Calculated properties

Compound & Symmetry & Case & experiment & Theory & Result \\
\hline
LuNiP & F-43m & - & - & DFT (PBEsol) & elastic tensor component C$_{44}$ 48.43 GPa; ν (Hill average) 0.314; polycrystalline P-wave velocity 4.776 km s⁻¹; polycrystalline transverse sound velocity 2.485 km s⁻¹; Debye temperature derived from elastic moduli 327.3 K \\
ordered CdSe$_{0.75}$Te$_{0.25}$ & P3m1, trigonal & uniaxial [0001] strain of +1.5% & - & HSE06 hybrid DFT & theoretical bandgap 0.89 eV \\
Ta2S5 & Pmm2 & - & - & DFT (PBE) & density of states within about 0.4 eV of the Fermi energy 0.324 states/eV per atom \\
ordered Mg$_{1.5}$Zn$_{0.5}$SiO$_{4}$ & R-3m, rhombohedral & +2.4% (0001) biaxial strain, out-of-plane dimension fixed & - & DFT (PBE) & strain energy per atom 13.61 meV atom⁻¹; average in-plane stress (σ$_{xx}$ + σ$_{yy}$)/2 (tensile > 0) 9.244 GPa \\
BaAl$_{4}$ & I4/mmm, tetragonal & uniaxial [001] strain of +0.75% & - & PET-OMat-S (machine-learned potential) & volume 23.8 Å³ per atom \\
Al$_{2}$Au & I4/mcm, tetragonal & (110)-plane biaxial strain: +0.75% & unstrained Al2Au (fcc, Fm-3m): density 7.71 g/cm³ (X-ray density from lattice constant) & DFT (PBEsol) & lattice parameter along the a axis 6.207 Å; lattice parameter c 5.382 Å; density 8.040 g/cm^3; mean nearest-neighbour (NN) spacing 2.658 Å; shortest Au–X distance (X in the first shell) 2.691 Å; longest center-to-vertex distance in the Au coordination polyhedron 2.727 Å \\
MgSnS$_{2}$ & P4/mmm, tetragonal & - & - & PET-OMat-S (machine-learned potential) & E$_{f}$ -0.80 eV atom⁻¹ \\
Pt3S2Se4 & C2/m & -1.6% uniaxial strain along [010] & - & rev-vdW-DF2 & density of states within about 0.2 eV of the Fermi energy 0.154 states/eV per atom; strain energy per atom 2.017 meV atom⁻¹; uniaxial normal stress (compression negative) -1.979 GPa \\